DFT results

Formula & Symmetry & System & Theory & Remark & Result \\
\hline
anatase (TiO2) & - & fluorine–nitrogen complex (FO–NO), charge +1, spin 1/2, about Cs symmetry, nucleus: Ti with 4 O at 1.85 to 1.93 Å, 1 N at 2.00 Å and 1 F at 2.26 Å, 2.0 Å from the atom with the most spin & HSE06 & this charge is never the stable one & isotropic hyperfine parameter a for ⁴⁷Ti 4.91 MHz; A_dip(⁴⁷Ti) (A∥ = A_iso + 2A_dip) 0.26 MHz; quadrupole coupling constant eQV_zz/h for titanium-47 37.9 MHz; electric field gradient asymmetry parameter 0.15; Voronoi spin population of the atom -0.021 electrons; integrated s spin density inside the atomic PAW sphere -0.002 electrons \\
Nb & Im-3m, no. 229 & pure shear stress on the (112) plane in the [11-1] direction & r2SCAN & the structure may change to another form before the highest stress & τ_true at shear strain γ = 8.8% 2.34 GPa; τ_true at shear strain γ = 10.5% 3.10 GPa; τ_true at shear strain γ = 14% 4.96 GPa; τ_true at shear strain γ = 17.5% 6.74 GPa; τ_true at shear strain γ = 21% 8.40 GPa; τ_true at shear strain γ = 24.5% 9.93 GPa \\